Formula; System; Method; Remark; ¹¹⁵In HFC tensor principal value closest to zero [MHz]; Intermediate-magnitude principal value of the ¹¹⁵In hyperfine tensor [MHz]; Largest-magnitude principal value of the ¹¹⁵In hyperfine tensor [MHz]
c-indium(III) oxide; N_i, charge +2, spin 1/2, about C1 symmetry, nucleus: In with 5 O at 2.11 to 2.16 Å, 3.28 Å from the atom with the most spin; DFT-HSE06; the isotropic part lacks core polarization; 37.2; 37.5; 45.1